Calculations on polar orthorhombic (Pca21) Hf0.5Zr0.5O2 with Ga on 6.25% of the cation sites and compensating vacancies on 1.56% of the O sites ((001) film at -3% biaxial strain, one quasi-random Hf15Zr15Ga2O63 cell, uniform polarization reversal through the tetragonal structure) with r2SCAN+rVV10 yield a volume per cation site (at the transition state) of 31.97 Å³ and a calculated band gap (at the transition state) of 4.2 eV.
With r2SCAN+rVV10, we obtain for AlN (wurtzite), Gd content 41.7% of cation sites (fully relaxed, single Al₂₈Gd₂₀N₄₈ SQS) a volume per cation site of 26.78 Å³, a c/a ratio of 1.549 and a mean internal parameter u of 0.3914.
With r2SCAN+rVV10, we obtain for HfO₂ in the polar orthorhombic Pca2_1 phase ((111)-oriented film, -2% biaxial strain) a volume per cation site of 32.32 Å³, a mean polar displacement of the anions from their fluorite sites of 0.300 Å and a mean in-plane stress (positive if tensile) of -9.2 GPa.
With r2SCAN+rVV10, we obtain for polar orthorhombic (Pca21) ZrO₂ with Y on 6.25% of the cation sites and F on 3.12% of the anion sites (zero stress, single Zr₃₀Y₂O₆₂F₂ SQS cell, homogeneous polarization switching with polar and spacer layers interchanged) a volume per cation site (at the transition state) of 34.46 Å³ and a calculated band gap (at the transition state) of 4.6 eV.
With r2SCAN+rVV10, we obtain for wurtzite AlN with Cr on 41.7% of the cation sites (stress-free, one quasi-random Al28Cr20N48 cell) (remark: an electronic state is unsure) a volume per cation site of 21.44 Å³, a c/a ratio of 1.512, a mean internal parameter u of 0.3981 and a net spin moment of the cell (from a start with parallel spins) of 60 μB.
With r2SCAN+rVV10, we obtain for Sr-doped tetragonal (P42/nmc) HfO₂ with Sr on 3.12% of cation sites and compensating vacancies on 1.56% of O sites (epitaxially strained to the (001) plane of the polar phase at -3% biaxial strain, in its own lowest-energy orientation, single Hf₃₁SrO₆₃ SQS) (remark: the tetragonal cell is distorted, and is tetragonal only on average) a volume per cation site of 32.50 Å³ and a mean in-plane stress (positive if tensile) of -10.7 GPa.
With r2SCAN+rVV10, we obtain for Ca/Ti co-doped zinc-blende AlN (16.7% Ca and 16.7% Ti, as fractions of cation sites) (fully relaxed, single Al₃₂Ca₈Ti₈N₄₈ SQS) a volume per cation site of 23.40 Å³.
With r2SCAN+rVV10, we obtain for vacancy-compensated Be-doped HfO₂ (monoclinic, P21/c) with 3.12% Be on cation sites and 1.56% vacancies on O sites (epitaxially strained to the (111) plane of the polar phase at +2% biaxial strain, in its own lowest-energy orientation, single Hf₃₁BeO₆₃ SQS) a volume per cation site of 33.13 Å³ and a mean in-plane stress (positive if tensile) of -1.5 GPa.
With r2SCAN+rVV10, we obtain for antipolar orthorhombic (Pbca) HfO2 with Ce on 12.5% of the cation sites, with the dopants filling adjacent cation planes in turn, normal to the polar phase's b axis (stress-free, Hf28Ce4O64 cell) a volume per cation site of 33.89 Å³.
Calculations on polar o-Hf₀.₅Zr₀.₅O₂ with 18.8% of the cations replaced by Ti (zero stress, single Hf₁₃Zr₁₃Ti₆O₆₄ SQS cell, homogeneous polarization switching with polar and spacer layers interchanged) with r2SCAN+rVV10 yield a volume per cation site (at the transition state) of 34.59 Å³ and a calculated band gap (at the transition state) of 3.6 eV.
Calculations on calcium-doped ZrO₂, antipolar orthorhombic phase (Pbca), 3.12% of cation sites doped, 1.56% of oxygen sites vacant as compensation (epitaxially strained to the (111) plane of the polar phase at +1% biaxial strain, in its own lowest-energy orientation, single Zr₃₁CaO₆₃ SQS) with r2SCAN+rVV10 yield a volume per cation site of 34.36 Å³ and a mean in-plane stress (positive if tensile) of 4.6 GPa.
With r2SCAN+rVV10, we obtain for Hf₀.₅Zr₀.₅O₂ (polar orthorhombic Pca2₁) doped with Mg on 3.12% of the cation sublattice and charge-balanced by vacancies on 1.56% of O sites (+2% biaxially strained (001) film, disorder represented by a single Zr₁₆Hf₁₅MgO₆₃ SQS, concerted polarization flip, polar and spacer layers exchanging roles) a volume per cation site (at the transition state) of 34.59 Å³ and a calculated band gap (at the transition state) of 4.1 eV.
Calculations on HfO₂ (polar orthorhombic Pca2₁) doped with Ba on 3.12% of the cation sublattice and charge-balanced by vacancies on 1.56% of O sites ((001) film with ε_xx = ε_yy = -1% in the film plane, one Hf₃₁BaO₆₃ SQS supercell, homogeneous reversal via space group Pbcm, O atoms traversing the cation planes) with r2SCAN+rVV10 yield a volume per cation site (at the transition state) of 32.59 Å³ and a calculated band gap (at the transition state) of 4.1 eV.
Calculations on AlN (wurtzite), La content 16.7% of cation sites ((0001) film, +2% biaxial strain, one Al₄₀La₈N₄₈ SQS, lowest-barrier unconstrained switching path found, 48 f.u.) with r2SCAN+rVV10 yield a volume per cation site (at the transition state) of 24.39 Å³, a c/a ratio (at the transition state) of 1.553 and a calculated band gap (at the transition state) of 2.6 eV.
Calculations on polar orthorhombic (Pca21) Hf0.5Zr0.5O2 with Zn on 3.12% of the cation sites and compensating vacancies on 1.56% of the O sites ((111) film at -2% biaxial strain, one quasi-random Zr16Hf15ZnO63 cell) with r2SCAN+rVV10 yield a volume per cation site of 32.81 Å³, a mean polar displacement of the anions from their fluorite sites of 0.284 Å and a mean in-plane stress (positive if tensile) of -7.7 GPa.
With r2SCAN+rVV10, we obtain for wurtzite Al0.67Sc0.33N with B on 16.7% of the cation sites ((0001) film at -1% biaxial strain, one quasi-random Al24Sc16B8N48 cell) a volume per cation site of 21.54 Å³, a c/a ratio of 1.538, a mean internal parameter u of 0.4037 and a mean in-plane stress (positive if tensile) of -3.1 GPa.